Simulation summary

PBEsol ΔSCF on r²SCAN+rVV10 geometries predicts that a surface Hf atom (bonded to 6 O, and to O of the adsorbate; 1.0 Å below the adsorbate-free surface's top heavy atom) beside the adsorbed product of the step O-H* + O-MoO2Cl* → (O)2MoO2* + HCl (earlier: MoO2Cl2 binds at O-H and loses Cl as HCl) on hydroxylated monoclinic HfO2(001), with 7.6 bridging OH per nm² (coverage 0.95 per nm²) (remark: its lab check passed, but had no case like this; the product may have lower forms; less sure for a transition metal in a compound) has a core-level Hf 4f7/2 binding-energy shift (relative to the substrate's own line) of -0.01 eV.
r²SCAN+rVV10 gives an isolated Co adatom on Mo(110) with 25% Pb in the top layer (remark: not checked against measurements; the adatom is metastable, as it's lower once it enters or rearranges the surface; the added element's arrangement is assumed) a hopping diffusion barrier in the easiest direction of 0.967 eV.
DD-PBE0 on HSE06 geometries gives the complex formed by a F atom occupying a C lattice site and a B atom occupying a Si lattice site in 4H-SiC in P63mc, No. 186 (4H polytype, charge +1, spin 1/2, on the hexagonal site of Si and the quasi-cubic site of C, about C1 symmetry, nucleus: Si with 4 C at 1.88 to 1.89 Å, 2.89 Å from the atom with the most spin) (remark: this charge is never the stable one) a net spin on the atom (in its Voronoi cell) of 0.023 electrons.
LAK on r²SCAN geometries gives an In atom (neighbours O at 2.10, 2.20, 2.21 and 2.22 Å; nearest metal Ga at 3.07 Å; 3.54 Å from the defect) with the most spin in its sphere at interstitial H (charge 0; as a hydroxyl; nearest metals Ga at 2.4 Å, Zn at 2.6 Å, In at 2.7 Å, Ga at 3.2 Å and Zn at 3.2 Å) in low-density amorphous InGaZnO4 (4.75 g/cm³) (remark: a learned potential made the glass; it may ionize in a larger cell) a net s spin on the atom (in its PAW sphere) of 0.196 electrons, a net p spin on the atom (in its PAW sphere) of 0.091 electrons and a net d spin on the atom (in its PAW sphere) of -0.007 electrons.
LAK on r²SCAN geometries gives an O atom (bonded to 3 Ga; 3.67 Å from the defect) at an O vacancy (charge 0; the missing O was bonded to 3 Ga; nearest metals Ga at 1.5 Å, Ga at 1.6 Å, Ga at 2.8 Å, Ga at 3.1 Å and Ga at 3.7 Å) in amorphous Ga-Zn-O with Ga:Zn = 5:1 (remark: such values missed their lab check; a learned potential made the glass) a quadrupole coupling C_Q of ¹⁷O of 4.53 MHz.
r²SCAN+rVV10 predicts that the band of the Si-H stretch of SiH2 bonded to two Si (the lower in wavenumber of 2 such; one mode per cell) at the reacting site before the step H* + H* → H2(g) (with one atom from each of two neighbouring top atoms that aren't dimerised (SiH-H and GeH-H); each site atom also has an outer H) on hydrogen-covered 2×1 silicon (001) surface (2.4 nm² surface cell) (remark: not checked against measurements) has an infrared intensity (per cell, field normal to the surface) of 4.3 km/mol.
rev-vdW-DF2 predicts that the reaction MoH2Cp2* → MoH2(cyclo[CCHCHCHCH])(Cp)* + H* on Si-terminated tetragonal MoSi2(112) precovered with 3.0 (Cp) per nm² (1.65 nm² cell) (remark: this method missed its lab check on clean surfaces' barriers; the search may have missed a lower arrangement of the layer) has an activation barrier from the adsorbed reactant of 1.25 eV and an energy of the transition state relative to the gas-phase reactant of 0.35 eV.
r²SCAN ΔSCF on r²SCAN+rVV10 geometries gives a C atom (bonded to H and 2 C; one of 3 alike) of intact adsorbed pyridine on NH2/NH-terminated a-Si3N4 (4.3 NH2 nm⁻², 4.3 NH nm⁻²) (0.86 nm⁻² coverage) (remark: not checked against measurements; one small patch, and a learned potential made the glass; the surface is metastable, as it has a lower form) an initial-state part of the C 1s shift (relative to C bonded to H and 2 C in gaseous pyridine, a mean over 3 such atoms) of 0.33 eV.
binary-encounter-Bethe (BEB) theory on G0W0 levels//ωB97X-D3(BJ) gives gaseous Mg(NEt2)(OH) (name: (diethylamido)(hydroxo)magnesium) (remark: not checked against measurements) a total electron-impact ionization cross section at 50 eV of 18.5 Å², a total electron-impact ionization cross section at 70 eV of 19.5 Å², a total electron-impact ionization cross section at 100 eV of 18.9 Å², a total electron-impact ionization cross section at 200 eV of 14.9 Å², a total electron-impact ionization cross section at 500 eV of 8.70 Å² and a total electron-impact ionization cross section at 1000 eV of 5.26 Å².
r²SCAN gives an O atom (bonded to 3 In at 2.10 to 2.13 Å) in amorphous In-Zn-O with In:Zn = 5:1 (defect-free, melt-quenched sample 6) (remark: such values missed their lab check; a learned potential made the glass) a quadrupole coupling C_Q of ¹⁷O of 4.28 MHz and a field-gradient asymmetry η of 0.67.
harmonic transition-state theory on RPBE//rev-vdW-DF2 predicts that the reaction AlH(EtCp)* → AlH* + (EtCp)* on Al/Co-terminated CoAl(110) (remark: an adsorbate's ring lies on the surface, and has nearly left its metal; may include the slab's own magnetism; no saddle, and the path may rise further) has a log10 of the forward rate constant in s⁻¹ (200 °C) of 6.9, a log10 of the forward rate constant in s⁻¹ (300 °C) of 8.1 and a log10 of the forward rate constant in s⁻¹ (400 °C) of 8.9.
HSE06 ΔSCF on r²SCAN+rVV10 geometries predicts that a surface Al atom (bonded to 4 O, and to Cl of the adsorbate; 1.0 Å below the adsorbate-free surface's top heavy atom) beside intact adsorbed ZrCl4 on bare a-Al2O3 (0.90 nm⁻² coverage) (remark: its lab check passed, but had no case like this; one small patch, and a learned potential made the glass; its calibration, in a metal, may not carry over; at best metastable, as a reacted form is lower) has a core-level Al 2p3/2 binding energy (from the vacuum level of the adsorbate-free surface, calibrated to one measured line) of 80.52 eV.
HISS predicts that oxygen vacancy with incorporated hydrogen near the interface between amorphous Al2O3 and the amorphous SiO2 beneath it (1.2 Å into the a-Al2O3 from interface 2) (remark: one site in one model; a lower structure may be missing; not checked against measurements) has a binding energy (positive if bound) relative to a free H atom (Fermi level at mid-gap of amorphous Al2O3) of 2.51 eV.
PBEsol on rescaled r²SCAN geometries gives cleavage along the (100) plane of AlSb in F-43m, No. 216 (cleaved between atomic layers 1.54 Å apart, one surface Al-terminated and the other Sb-terminated) (remark: not checked against measurements; the clean faces are a reconstruction, which may need heat to form; may depend on the slab's thickness) a relaxed work of separation (both faces together, in the 1×1 cell) of 2.48 J/m².
rev-vdW-DF2 predicts that In_3 adsorbed on TMS-functionalized α-cristobalite SiO2(101) (2.4 O-TMS and 2.4 OH groups per nm²) (lowest-energy structure found, unreacted with the surface) (remark: the same calculation in r2SCAN+rVV10 missed its lab check; may include a change of the surface itself; an atom lies within the surface) has a binding energy per atom against free atoms (positive if bound) of 1.16 eV.
RPBE on r²SCAN geometries predicts that vacancy-assisted Mo migration in Pd2Si in P-62m, No. 189 (Pd-site substitutional–vacancy pair, vacancy also on the Pd site) (remark: not checked against measurements) has a solute-vacancy binding energy (positive if they attract) of 0.14 eV.
RPBE//rev-vdW-DF2 predicts that an overlayer of F adatoms on the Al/Cu-terminated θ-phase CuAl2(101) surface (supercell area of 1.41 nm²) (remark: not checked against measurements; lies above a mixture of thinner and denser layers in rev-vdW-DF2) has a mean formation energy per adsorbate (4.3 per nm², against F2(g)) of -3.96 eV.
r²SCAN predicts that diffusion of Al along the (10-13)[1-210] symmetric tilt GB in hcp Ru (remark: this method missed its lab check) has a migration barrier of the pair of substitutional Al and a vacancy on Ru sites (along [1-210]) of 1.16 eV and a migration barrier of the pair of substitutional Al and a vacancy on Ru sites (along [30-3-2]) of 2.80 eV.
transition-state theory on HSE06-D3(BJ)//r²SCAN+rVV10 gives the etch step Cl2(g) → Cl (on 1 O) + Cl (on 2 Ga), with the surface's O-Ga formed (Cl2 breaking its Cl-Cl bond) on bare β-Ga2O3(010) (1.37 nm² cell) (remark: not checked against measurements; the surface is metastable, as it has a lower form) a log10 of the rate of crossing the barrier in s⁻¹ (from the gas at 1 Torr, per free site, 600 °C) of 4.2, a log10 of the rate constant of crossing the barrier in s⁻¹ (from the adsorbed state, 25 °C) of 8.9, a log10 of the rate constant of crossing the barrier in s⁻¹ (from the adsorbed state, 250 °C) of 10.2 and a log10 of the rate constant of crossing the barrier in s⁻¹ (from the adsorbed state, 600 °C) of 11.0.
RPBE//rev-vdW-DF2 predicts that the reaction AlH2(MeCp)* → AlH(MeCp)* + H* on Al-terminated D023-ZrAl3(110) (remark: this method puts whole depositions too far uphill) has a reaction energy (each species adsorbed separately) of 0.18 eV.
CCSD(T)//ωB97X-D3(BJ) gives the gas-phase protolysis Sn(OH)3Cl + H2O → Sn(OH)4 + HCl a reaction enthalpy at 298 K of 53.2 kJ/mol.
rev-vdW-DF2 predicts that the reaction CHCHCCHCHCHCCO* → CHCHCCHCHCHC* + CO* on Rh(100) has a C-C distance in the transition state (breaking bond) of 1.79 Å, a magnitude of the transition state's imaginary frequency (rigid slab) of 355 cm-1, a net Bader charge on the adsorbate in the transition state of -0.94 e and a zero-point correction to the forward barrier of -0.06 eV.
r²SCAN predicts that an O atom (bonded to 1 In, 2 Ga and 1 Zn; to 1 In and 2 Ga without the defect; 3.41 Å from the defect) at an O vacancy (charge 0; the missing O was bonded to 1 Ga and 2 Zn; nearest metals Zn at 1.5 Å, Ga at 1.7 Å, Zn at 1.9 Å, Ga at 3.2 Å and In at 3.6 Å) in amorphous In-Ga-Zn oxide (In:Ga:Zn = 1:4:1) (remark: such values missed their lab check; a learned potential made the glass; includes a lasting rearrangement of the glass) has a quadrupole coupling C_Q of ¹⁷O of 4.00 MHz and a field-gradient asymmetry η of 0.23.
ωB97X-D3(BJ) predicts that gaseous Co(SiClF2)(tmeda)Cl (tmeda: tetramethylethylenediamine) has a dipole moment of 9.70 D.